Simulation summary

Within VASP (PBE), copper containing trace niobium at 465 °C under an applied +1.5 GPa (remark: positive pressure is hydrostatic tension) is found to have a relaxation volume V_rel of the solute atom of 9.27 Å3, an attempt rate of 5.13 THz, an activation energy for solute diffusion of 1.63 eV and a base-10 logarithm of the solute diffusivity D in cm²/s of -13.01.
silver containing trace lead at 295 °C under an applied −1.2 GPa was studied in VASP (PBE) (remark: positive pressure is hydrostatic tension), where its relaxation volume V_rel of the solute atom equals 10.4 Å3, its attempt rate equals 1.41 THz, its activation energy for solute diffusion equals 1.30 eV and its base-10 logarithm of the solute diffusivity D in cm²/s equals -13.59.
Within GGA-PBEsol, copper containing trace gold at 410 °C under an applied −1.5 GPa (remark: positive pressure is hydrostatic tension) is found to have a relaxation volume V_rel of the solute atom of 6.63 Å3 and an attempt rate of 2.92 THz.
solute Tl in host Ag (T = 265 °C) was studied in our DFT code (LDA), where its relaxation volume V_rel of the solute atom equals 7.00 Å3, its attempt rate equals 1.51 THz, its activation energy for solute diffusion equals 1.75 eV and its base-10 logarithm of the solute diffusivity D in cm²/s equals -18.39.